compound, space group, case, method, remark, result
ordered Hf0.5Ti1.5Cu, P4mm, -, DFT (r2SCAN), "metallic, and in good metals electrons carry most of the heat", electronic thermal conductivity by Wiedemann Franz at 300 K 20 W/(m K); bulk over shear modulus 2.21; longitudinal sound speed 5.21 km/s; transverse sound speed 2.76 km/s; mean sound speed 3.09 km/s; Debye temperature 365 K; minimum lattice thermal conductivity 0.94 W/(m K)
C12H10N4O2, P2_1/c, -, r2SCAN+rVV10, -, mean electron mass 2.70 electron masses
CaZnPBr, R-3m, -, r2SCAN+SOC, -, valence spin splitting 0.00 meV; valence spin splitting coefficient α 0.00 eV Å; conduction spin splitting 0.00 meV; conduction spin splitting coefficient α 0.00 eV Å
K5AuAs2, P6_3/mmc, -, r2SCAN+rVV10, -, distance to the next valence band 0.00 eV
Cs2CrI4, I4/mmm, -, hybrid DFT (HSE06), -, sizes of the largest moments within atomic spheres (Cr) 3.75 μB
K2Ba(NO2)4, C2/m, -, DFT (r2SCAN), -, energy of formation -1.1 eV per atom
AgGeSiP3, Cm, -, DFT (r2SCAN), -, bulk modulus 86 GPa
ZrSnSe3S, Pmn2_1, -, r2SCAN+rVV10, -, elastic constant (C11) 122 GPa; elastic constant (C12) 28.6 GPa; elastic constant (C13) 10.8 GPa; elastic constant (C22) 74.0 GPa; elastic constant (C23) 9.0 GPa; elastic constant (C33) 31.0 GPa
Ru2CrGa, Fm-3m, -, DFT (r2SCAN), -, "electrons per atom (filled shells, Ru 4d) 7.4; band centre from the Fermi level (filled shells, Ru 4d) -2.37 eV; electrons per atom (filled shells, Cr 3d) 4.8; band centre from the Fermi level (filled shells, Cr 3d) -2.01 eV; electrons per atom (filled shells, Ga 4s) 1.1; band centre from the Fermi level (filled shells, Ga 4s) -6.93 eV"
LiCuGa2Te4, I-4, -, r2SCAN+rVV10, -, gap slope with pressure 51.7 meV/GPa; calculated gap slope with log volume -2.26 eV; calculated least direct gap slope with log volume -4.40 eV; hydrostatic bulk modulus 43.6 GPa
Y2GaGe, P2_1/m, -, DFT (r2SCAN), -, "electrons per atom (filled shells, Y 4d) 2.0; band centre from the Fermi level (filled shells, Y 4d) -1.87 eV; electrons per atom (filled shells, Ga 4s) 1.1; band centre from the Fermi level (filled shells, Ga 4s) -6.36 eV; electrons per atom (filled shells, Ga 4p) 2.4; band centre from the Fermi level (filled shells, Ga 4p) -2.20 eV"
Ti5Ni4Ir, P4/mmm, Ir-193 Mossbauer data, DFT (r2SCAN), -, isomer shift against Ir metal (Ir) 1.37 mm/s
Ba2YMg2Bi4, C2/m, -, r2SCAN+rVV10, -, permittivity at 633 nm (ε1) 16; permittivity at 633 nm (ε2) 12
PuNi3-type YIr3, -, -, DFT (r2SCAN), -, resistivity times mean free path along worst axis 15.5 ×10⁻¹⁶ Ω m²
SrLaAuSeS2, Cmcm, -, hybrid DFT (HSE06), -, calculated band gap 2.4 eV
Rb7O2BrCl2, Imm2, -, r2SCAN+rVV10, -, energy of formation -1.6 eV per atom